DFT results

- Ni7W in P-6m2, no. 187, Co_Ni (site 3 of 3), 1 in every 21 substituted: HSE06 (remark: doubtful: a missing or small moment may come from starting with too little spin, or none) ΔE_sub 0.9 eV